* ordered Hf2Al0.5Ga0.5 [#125]: GGA-PBE energy of formation -0.33 eV per atom
* Y-Mo-Co compound YMo2Co10 [#71]: GGA-PBE energy of formation -0.03 eV per atom